Simulation summary

At the HSE06 hybrid DFT level, Ba,W-codoped polar orthorhombic ZrO2 (Pca2₁) with 3.12% Ba and 3.12% W on the cation sites (stress-free, one quasi-random Zr30BaWO64 cell) (remark: not checked against measurements; uncertain, as one strain is very soft) shows a K_VRH of 153 GPa and a Hill shear modulus, G_H of 84 GPa. At the r²SCAN+rVV10 level, Mg,Nb-codoped polar orthorhombic HfO2 (Pca2₁) with 3.12% Mg and 6.25% Nb on the cation sites (stress-free, one quasi-random Hf29Nb2MgO64 cell) (remark: not checked against measurements) shows a K_VRH of 220 GPa and a Hill shear modulus, G_H of 117 GPa. At the r2SCAN meta-GGA level, polar orthorhombic (Pca21) HfO2 with Sc on 6.25% of the cation sites and P on 6.25% of the cation sites (stress-free, one quasi-random Hf28Sc2P2O64 cell) (remark: not checked against measurements; uncertain, as one strain is very soft) shows a K_VRH of 176 GPa and a Hill shear modulus, G_H of 78 GPa. At the r2SCAN meta-GGA level, polar orthorhombic (Pca21) Hf0.5Zr0.5O2 with Gd on 6.25% of the cation sites, Ti on 3.12% of the cation sites and compensating vacancies on 1.56% of the O sites (stress-free, one quasi-random Zr15Hf14Gd2TiO63 cell) (remark: not checked against measurements; uncertain, as one strain is very soft) shows a K_VRH of 197 GPa and a Hill shear modulus, G_H of 97 GPa. At the GGA-PBEsol level, polar orthorhombic (Pca21) HfO2 with Y on 6.25% of the cation sites and W on 3.12% of the cation sites (stress-free, one quasi-random Hf29Y2WO64 cell) (remark: not checked against measurements) shows a K_VRH of 211 GPa and a Hill shear modulus, G_H of 108 GPa. According to r²SCAN+rVV10, monoclinic (P21/c) ZrO2 with Eu on 6.25% of the cation sites and compensating vacancies on 1.56% of the O sites (stress-free, one quasi-random Zr30Eu2O63 cell) (remark: not checked against measurements) has a K_VRH of 178 GPa and a Hill shear modulus, G_H of 85 GPa. According to DFT-LDA, polar orthorhombic (Pca2_1) ZrO2, Mg on 3.12% of cation sites, compensating O vacancies on 1.56% of O sites, uncompensated O vacancies on 3.12% of O sites (stress-free, one quasi-random Zr31MgO61 cell) (remark: not checked against measurements) has a K_VRH of 213 GPa and a Hill shear modulus, G_H of 96 GPa. According to r²SCAN+rVV10, La-substituted m-phase Hf0.25Zr0.75O2 (P21/c) with a La cation fraction of 6.25% and a compensating O-vacancy fraction of 1.56% (stress-free, one quasi-random Zr23Hf7La2O63 cell) (remark: not checked against measurements) has a K_VRH of 155 GPa and a Hill shear modulus, G_H of 89 GPa. According to DFT-LDA, cation–anion codoped Pca2₁ HfO2 (Gd on 12.5% of cation sites, F on 6.25% of anion sites) (stress-free, one quasi-random Hf28Gd4O60F4 cell) (remark: not checked against measurements) has a K_VRH of 228 GPa and a Hill shear modulus, G_H of 106 GPa. According to GGA-PBEsol, polar orthorhombic (Pca21) Hf0.5Zr0.5O2 with Ho on 18.8% of the cation sites and compensating vacancies on 4.69% of the O sites (stress-free, one quasi-random Hf13Zr13Ho6O61 cell) (remark: not checked against measurements; the polar phase is strongly distorted; a more distorted form of the stress-free polar phase is lower) has a K_VRH of 185 GPa and a Hill shear modulus, G_H of 74 GPa. At the r2SCAN meta-GGA level, polar orthorhombic (Pca21) Hf0.5Zr0.5O2 with N on 3.12% of the anion sites and F on 3.12% of the anion sites (stress-free, one quasi-random Hf16Zr16O60N2F2 cell) (remark: not checked against measurements) shows a K_VRH of 216 GPa and a Hill shear modulus, G_H of 110 GPa. At the r²SCAN+rVV10 level, m-ZrO2 in P21/c co-substituted on the anion sublattice by N (1.56%) and H (1.56%) (stress-free, Zr32O62NH cell) (remark: not checked against measurements) shows a K_VRH of 182 GPa and a Hill shear modulus, G_H of 93 GPa. At the GGA-PBEsol level, Zn,W-codoped polar orthorhombic Hf0.5Zr0.5O2 (Pca2₁) with 3.12% Zn and 3.12% W on the cation sites (stress-free, one quasi-random Hf15Zr15ZnWO64 cell) (remark: not checked against measurements) shows a K_VRH of 201 GPa and a Hill shear modulus, G_H of 101 GPa. At the r²SCAN+rVV10 level, tetragonal (P42/nmc) Hf0.75Zr0.25O2 doped with 3.12 at.% Ge (cation basis) (stress-free, one quasi-random Hf23Zr8GeO64 cell) (remark: not checked against measurements) shows a K_VRH of 198 GPa and a Hill shear modulus, G_H of 58 GPa. According to r²SCAN+rVV10, ZrO2 in the tetragonal P42/nmc structure with Y replacing 6.25% of the cations and Cl replacing 3.12% of the anions (stress-free, one quasi-random Zr30Y2O62Cl2 cell) (remark: not checked against measurements; the tetragonal cell is distorted, and is tetragonal only on average) has a K_VRH of 175 GPa and a Hill shear modulus, G_H of 48 GPa. At the GGA-PBEsol level, polar orthorhombic (Pca21) HfO2 with La on 3.12% of the cation sites and P on 3.12% of the cation sites (stress-free, one quasi-random Hf30LaPO64 cell) (remark: not checked against measurements) shows a K_VRH of 200 GPa and a Hill shear modulus, G_H of 97 GPa.